HfO2(001) (monoclinic, clean surface), surface Hf atom (bonded to 4 O and 2 H; 0.9 Å below the adsorbate-free surface's top heavy atom) beside reacted SiH4 (split into SiH3 (on Hf and O) and H (on Hf)), areal coverage of 0.95 per square nanometer by r2SCAN ΔSCF on r2SCAN+rVV10 geometries (remark: its lab check passed, but had no case like this; the surface is metastable, as it has a lower form; its calibration, in a metal, may not carry over; other products may be lower; less sure for a transition metal in a compound) => Hf 4f7/2 BE (vs. E_vac of the adsorbate-free surface, one-point calibration to experiment) 21.99 eV
β-Si3N4(0001) (6.0 OH/nm², 6.0 NH/nm²), Hf atom (in Cl3Hf; bonded to 3 Cl, and to O of the surface) of the adsorbed product of the step O-H* + HfCl4 → O-HfCl3* + HCl, areal coverage of 0.67 per square nanometer by PBEsol ΔSCF on r2SCAN+rVV10 geometries (remark: its lab check passed, but had no case like this; the surface is metastable, as it has a lower form; its calibration, in a metal, may not carry over; the product may have lower forms; less sure, as electrons probably drifted into a level that the hole pulls down; less sure for a transition metal in a compound) => Hf 4f7/2 BE (vs. E_vac of the adsorbate-free surface, one-point calibration to experiment) 22.99 eV
amorphous SiO2 surface at a coverage of 4.1 OH per nm², Hf atom (in C8H20HfO4; bonded to 4 O, and to O of the surface) of reacted Hf(OEt)4 (split into C6H15HfO3 (on O) and C2H5O (on Si)), areal coverage of 0.34 per square nanometer by r2SCAN ΔSCF on r2SCAN+rVV10 geometries (remark: its lab check passed, but had no case like this; one small patch, and a learned potential made the glass; the surface is metastable, as it has a lower form; its calibration, in a metal, may not carry over; other products may be lower; less sure for a transition metal in a compound) => Hf 4f7/2 BE (vs. E_vac of the adsorbate-free surface, one-point calibration to experiment) 21.25 eV
gaseous tetrakis(ethylmethylamido)hafnium (Hf(NEtMe)4), Hf atom (bonded to 4 N), isolated molecule by r2SCAN ΔSCF on r2SCAN+rVV10 geometries (remark: its lab check passed, but lacked some of these elements; its calibration, in a metal, may not carry over; less sure for a transition metal in a compound) => Hf 4f7/2 XPS binding energy on the vacuum scale with single-line experimental calibration 20.14 eV